When a nitrogen–boron divacancy (V_N–V_B) in c-boron nitride (charge -2, atom: B with 4 N at 1.47 to 1.62 Å, 2.5 Å from the defect) is calculated with PBEsol ΔSCF on r2SCAN geometries (remark: such values missed their lab check, which had only other elements), the B 1s binding energy shift with respect to the pristine bulk is -1.78 eV.
We ran r2SCAN ΔSCF on r2SCAN+rVV10 geometries on a B atom (in BCl3HHfO2; bonded to 2 O, and to O of the surface) of the adsorbed product of the step B-O-H* + HfCl4 → B-O-HfCl3* + HCl (earlier: BCl3 binds at O-H and loses Cl as HCl, then H2O replaces the grafted group's Cl with OH, releasing HCl (twice)) on hydroxylated α-cristobalite SiO2(101) (single silanols, 4.9 OH/nm²) (surface concentration Γ = 0.61 nm⁻²) (remark: not checked against measurements; the product may have lower forms) and found that its B 1s core-level shift with respect to B bound to 3 Cl atoms in gaseous BCl3 is -1.12 eV, its initial-state term of ΔEB(B 1s) relative to B attached to 3 Cl in BCl3 gas is -1.17 eV and its final-state component ΔE_final of the B 1s shift from B bonded to 3 Cl in BCl3 gas is 0.05 eV.
We ran PBEsol ΔSCF on r2SCAN geometries on As on Si's site next to B on C's site in 4H-SiC (space group P63mc) (4H polytype, charge 0, on the C site with 4 Si at 1.89 Å and the Si site with 4 C at 1.89 to 1.90 Å, atom: B with 3 Si at 1.92 to 1.93 Å and 1 As at 1.93 Å, part of the defect) (remark: such values missed their lab check, which had only other elements) and found that its B 1s core-level shift with respect to B_Si in the -1 charge state is -2.46 eV.
We ran RPBE ΔSCF on r2SCAN+rVV10 geometries on a B atom (in B2H5; bonded to 3 H and B, and to 2 Ru of the surface) of reacted B2H6 (split into B2H5 (on Ru) and H (on Ru)) on clean Ru(0001) surface (surface concentration Γ = 0.99 nm⁻²) (remark: not checked against measurements; other products may be lower) and found that its EB(B 1s) + Φ(adsorbate-free surface) − EB(B 1s, B bonded to 4 H and B in B2H6 gas) is -2.92 eV.
When a B atom (in BCl2; bonded to 2 Cl, and to N of the surface) of reacted BCl3 (split into BCl2 (on N and Si) and Cl (on Si)) on bare (0001) face of beta-Si3N4 (surface concentration Γ = 0.67 nm⁻²) is calculated with r2SCAN ΔSCF on r2SCAN+rVV10 geometries (remark: not checked against measurements; the surface is metastable, as it has a lower form; other products may be lower; less sure, as electrons probably drifted into a level that the hole pulls down), the B 1s core-level shift with respect to B bound to 3 Cl atoms in gaseous BCl3 is -1.28 eV and the final-state component ΔE_final of the B 1s shift from B bonded to 3 Cl in BCl3 gas is -1.64 eV.
We ran r2SCAN ΔSCF on r2SCAN+rVV10 geometries on a B atom (in B2H6; bonded to 3 H, and to O of the surface) of reacted B2H6 (rearranged) on hydroxylated monoclinic ZrO2(-111) surface (4.5 bridging OH/nm²) (surface concentration Γ = 0.75 nm⁻²) (remark: not checked against measurements; other products may be lower) and found that its B 1s core-level shift with respect to B bound to 4 H and another B in gaseous B2H6 is -1.63 eV, its B 1s BE shift due to initial-state effects (ref. B bound to 4 H and B in B2H6 vapour) is 0.35 eV and its B 1s BE shift due to final-state effects (ref. B bound to 4 H and B in B2H6 vapour) is -1.98 eV.
We ran HSE06 ΔSCF on r2SCAN geometries on a pair made of oxygen at an interstitial site and boron on a lattice site (O_i–B_Ge) in germanium (at the measured lattice, charge -1, atom: B with 1 O at 1.37 Å and 3 Ge at 2.15 to 2.17 Å, part of the defect) (remark: such values missed their lab check, which had only other elements; one k-point can split like atoms by about 0.3 eV) and found that its B 1s core-level shift with respect to B_Ge in the -1 charge state is 0.55 eV.
When silicon replacing boron (Si_B) in c-boron arsenide (charge +1, atom: B with 4 As at 2.06 to 2.07 Å, 3.4 Å from the defect) is calculated with r2SCAN ΔSCF (remark: such values missed their lab check, which had only other elements), the B 1s binding energy shift with respect to the pristine bulk is 0.46 eV, the B 1s BE shift due to initial-state effects, relative to the perfect lattice is 0.47 eV and the ΔEB(B 1s) due to final-state effects (vs. the pristine host) is -0.01 eV.
We ran r2SCAN ΔSCF on r2SCAN+rVV10 geometries on a B atom (bonded to 3 Cl, and to 3 W of the surface) of intact adsorbed BCl3 on clean W(110) surface (surface concentration Γ = 0.88 nm⁻²) (remark: not checked against measurements; at best metastable, as a reacted form is lower) and found that its XPS chemical shift of B 1s vs. B bonded to 3 Cl in BCl3(g) (adsorbate-free surface work function added) is -3.28 eV, its boron 1s chemical shift (initial-state part, relative to boron bonded to 3 Cl in BCl3 vapour, after adding the work function of the surface without adsorbates) is -0.14 eV and its screening contribution to the B 1s binding energy shift with respect to B bound to 3 Cl in gaseous BCl3, with the work function of the adsorbate-free surface added is -3.14 eV.
We ran RPBE ΔSCF on r2SCAN+rVV10 geometries on a B atom (in BCl2; bonded to 2 Cl, and to 2 Rh of the surface) of reacted BCl3 (split into BCl2 (on Rh) and Cl (on Rh)) on clean Rh(111) surface (surface concentration Γ = 1.01 nm⁻²) (remark: not checked against measurements; other products may be lower) and found that its XPS chemical shift of B 1s vs. B bonded to 3 Cl in BCl3(g) (adsorbate-free surface work function added) is -4.78 eV.
When a pair made of oxygen on a lattice site and boron on a lattice site (O_C–B_C) in carbon (space group Fd-3m, no. 227) (charge +1, atom: B with 3 C at 1.55 Å and 1 O at 1.69 Å, part of the defect) is calculated with HSE06 ΔSCF on r2SCAN geometries (remark: such values missed their lab check, which had only other elements), the B 1s core-level shift with respect to B_C in the -1 charge state is 3.99 eV.
When a pair made of fluorine replacing nitrogen and boron replacing gallium (F_N–B_Ga) in gallium(III) nitride (charge 0, atom: B with 1 F at 1.44 Å and 3 N at 1.61 Å, part of the defect) is calculated with PBEsol ΔSCF on r2SCAN geometries (remark: such values missed their lab check, which had only other elements), the B 1s core-level shift with respect to B_Ga in the 0 charge state is 0.30 eV.